Calculated properties

DFT-PBEsol gives Pt3InAl2 intermetallic (P6/mmm) a resistivity at 300 K of a square wire 8 nm wide of 7.1 μΩ cm. HSE06+D3 gives GaSeCl (P3m1) a calculated band gap of 3.36 eV. DFT (r2SCAN) gives rubidium aluminum bismuth hydride (Rb2AlBiH2) (Imm2) a volume of 27.3 Å³/atom. DFT (r2SCAN) gives tantalum selenide (TaSe3) (P2_1/m) a magnetic moment of 0.00 μB/atom. r2SCAN+rVV10 gives ThTeS (Pnma) a volume of 26.3 Å³/atom. r2SCAN+rVV10 gives barium nickel platinum oxide (Ba2NiPtO6) (P-3m1) a magnetic moment of 0.00 μB/atom. r2SCAN+rVV10 gives rubidium sodium oxide (RbNaO) (P6_3/mmc) a bulk modulus of 38 GPa. r2SCAN+rVV10 predicts that As4SeS4 (C2/c) has a formation energy of -0.12 eV/atom. hybrid DFT (HSE06) gives tungsten oxide (WO3) (P4/nmm) a magnetic moment of 0.00 μB/atom. rev-vdW-DF2 gives thorium selenide (ThSe2) (P2_1/m) a formation energy of -1.75 eV/atom. r2SCAN, for the best-conducting or the mean polarisation predicts that Ca5Ga3 intermetallic (I4/mcm) (remark: above a zero of ε1 at 1.34 eV that is too damped to count) has an energy of the lowest plasmon for the best-conducting or the mean polarisation of 11.28 eV. DFT (r2SCAN) gives lithium beryllium silicide (LiBeSi) (P4/nmm) a volume of 13.6 Å³/atom.